Calculated properties

Within HSE06@PBE, Zr2PbBaO6 (Amm2) is found to have a computed band gap of 5.0 eV.
GaAlB2N4 (Cm) (-3% biaxial strain in the (100) plane) was studied in GGA-PBEsol, where its directional harmonic mean hole mass ⟨1/mh*⟩⁻¹ equals 0.752 m_e, its strain energy equals 29.64 meV per atom and its direction-averaged in-plane stress σip (positive for tension) equals -19.77 GPa.
Cd2Na5As3 (I4/mmm) was studied in r²SCAN, where its ρ equals 4.014 g/cm3, its avg. NN distance rNN equals 2.917 Å, its a-axis length equals 4.677 Å, its c-axis length equals 21.35 Å and its first-shell ⟨d⟩ at the Na site equals 3.157 Å.
Ti2PdZn (P4/mmm) was studied in GGA-PBEsol, where its ρ equals 7.349 g/cm3, its avg. NN distance rNN equals 2.696 Å, its a-axis length equals 3.184 Å, its c-axis length equals 5.961 Å and its average Ti-site bond length (14 nearest neighbors) equals 2.879 Å.
Within GGA-PBEsol, an isolated sheet of GaS (remark: doubtful) is found to have a directional harmonic mean hole mass ⟨1/mh*⟩⁻¹ of 2.693 m_e.
Within GW (G0W0@PBEsol), Ca2Na2AsSb (P4mm) is found to have a computed smallest valence-to-conduction band gap at the same k-point of 1.765 eV.
ZnMgO2 (Pmn21) ([010] axis strained uniaxially by -2%) was studied in revPBE+D3, where its cell volume per atom equals 12 A^3/atom.
Mg2STe (P3m1) was studied in PET-OMat-S (machine-learned potential), where its heat of formation equals -1.1 eV atom⁻¹.
Within PET-OMat-S (machine-learned potential), L10 TiGa (P4/mmm) is found to have a lowest zone-center optical phonon frequency (negative if imaginary) of 188.9 cm⁻¹.
Within GGA-PBEsol, Ta4N5 (I4/m) is found to have an electronic density of states near the Fermi level (within about 0.2 eV) of 0.171 states/eV per atom.
Within r²SCAN, TiNbAlC (P-3m1) (+3.6% uniaxial strain along [0001]) is found to have an average transverse strain of -0.658 %.
Pd2GeSi (Pmn21) ([010] axis strained uniaxially by +3%) was studied in GGA-PBE, where its a-axis length equals 3.404 Å, its unit cell dimension b equals 5.992 Å, its c-axis length equals 6.248 Å, its ρ equals 8.172 g/cm3, its avg. NN distance rNN equals 2.517 Å and its minimum first-shell coordination distance d_min of Si equals 2.466 Å.
An isolated sheet of ZrTiNTe2 (biaxial in-plane strain ε = +0.75%) was studied in GGA-PBEsol (remark: doubtful), where its WF equals 4.5 eV.
Sc2HfMg (Pmm2) (external pressure of 8 GPa) was studied in GGA-PBE, where its electronic density of states near the Fermi level (within about 0.2 eV) equals 1.280 states/eV per atom.
B6N5As (R32) was studied in GFN1-xTB (tight binding), where its cell volume per atom equals 10 A^3/atom.
Within rev-vdW-DF2, MoWTe4 (P-6m2) is found to have an isotropic shear modulus μ (Hill approximation) of 26.09 GPa, a Young's modulus (Voigt–Reuss–Hill average) of 63.96 GPa, a C11 of 125.8 GPa, a C12 of 32.41 GPa and a C13 of 11.50 GPa.